compound; space group; case; functional; remark; surface energy γ [J/m²]
Zr4N3; I4/mmm; (100) surface, 6.8 Å film; HSEsol; doubtful: it includes the strain energy of another functional's geometry; 1.76
Ba2PdSn6(10-10) slab; P-3m1, #164; 11.9-Å-thick slab; r²SCAN; -; 0.36
Zr2Ta3Ge4(010) slab; P2_1/c, #14; 6.9-Å-thick slab; PBEsol; -; 2.38
Y2CoZn(110) slab; Fm-3m, #225; 9.6-Å-thick slab; PBEsol; -; 1.15